DFT results

compound; symmetry; functional; result
KNaBiCl6; #149; r²SCAN+rVV10; "shortest Bi–Cl bond length 2.61 Å; shortest Na–Cl bond length 2.76 Å; shortest K–Cl bond length 3.10 Å"
Ca3Ge2; #127; r2SCAN; "nearest-neighbour spacing d(Ge–Ge) 2.56 Å; shortest Ca–Ge bond length 3.14 Å"
Sr4PSe2; Cmcm; r²SCAN+rVV10; "shortest Sr–Se bond length 3.03 Å; shortest Sr–P bond length 3.09 Å"
K6Br5; C2/m; r²SCAN+rVV10; shortest K–Br bond length 3.28 Å